Calculations on the recoil ejection of F from the surface of initially bare TiN(100), then modified (N replaced by 3 F: 2.8 per nm²) (kick along the outward normal to the F atom, which has 4 F-Ti bonds to the surface and lies 2.13 Å below the highest atom, 0.71 nm² cell at 0 K, one trajectory after a recoil of 7.93 eV) with r2SCAN molecular dynamics (remark: the fragment may still share charge with the slab where its flight was stopped) yield a normal kinetic energy of the F atom at 54.36 fs of 1.99 eV and a normal kinetic energy of the F atom at 65.52 fs of 1.83 eV. Calculations on the recoil ejection of F from the surface of (100) germanium substrate, originally bare with buckled dimers in a p(2×2) pattern, that has taken up 9.4 × 10¹⁴ F atoms cm⁻² (kick along the outward normal to the F atom, which has 1 F-Ge bond to the surface and is outermost, 1.28 nm² cell at 0 K, one trajectory after a recoil of 5.41 eV) with r2SCAN molecular dynamics yield a normal kinetic energy of the F atom at 7.73 fs of 3.72 eV, a normal kinetic energy of the F atom at 17.74 fs of 1.96 eV, a normal kinetic energy of the F atom at 31.65 fs of 1.04 eV, a normal kinetic energy of the F atom at 46.77 fs of 0.68 eV and a normal kinetic energy of the F atom at 69.65 fs of 0.47 eV. Calculations on the recoil ejection of F from the surface of MgO(100) after 5.7 per nm² O-to-2 F replacements on the bare surface (kick along the outward normal to the F atom, which has 3 F-Mg bonds to the surface and is outermost, 1.41 nm² cell at 0 K, one trajectory after a recoil of 10.26 eV) with r2SCAN molecular dynamics (remark: the fragment may still share charge with the slab where its flight was stopped) yield a normal kinetic energy of the F atom at 42.89 fs of 3.58 eV and a normal kinetic energy of the F atom at 51.71 fs of 2.94 eV. With r2SCAN molecular dynamics, we obtain for the recoil ejection of F from the surface of F-bearing amorphous HfO2, rearranged (kick along the outward normal to the F atom, which has 2 F-Hf bonds to the surface and lies 1.66 Å below the highest atom, 1.19 nm² cell at 0 K, one trajectory after a recoil of 10.02 eV) (remark: a learned potential made the glass) a normal kinetic energy of the F atom at 55.55 fs of 1.87 eV and a normal kinetic energy of the F atom at 68.13 fs of 1.65 eV.